Within HISS + one-dimensional multiphonon theory with HSE06 coupling, the B-vacancy pair (B_Si–V_Si) in 4H-SiC (space group P63mc) (h-site Si next to h-site Si, N↑ − N↓ equivalent to 1 μB with defect charge 0 and 0 μB with defect charge -1) (remark: the same atoms are lower as another defect; may be a broken-symmetry spin state; the spin is unsure; from an extrapolated curve; other routes probably dominate; such values missed their lab check badly, and real capture can be far faster) is found to have a direct multiphonon capture cross-section at 300 K (electron capture at charge 0) of 5.4e-20 cm².